First-principles data

We ran rev-vdW-DF2 on a nanosheet of tetragonal copper selenide CuSe [#129] (3 layers thick) and found that its work function is 5.75 eV. We ran r2SCAN on a neutral Zr-on-Ti antisite (site 1 of 2) in Zr3Ti4N7 [C2/m] (42-atom cell, from the pure elements) and found that its formation energy E$_f$ is 0.03 eV.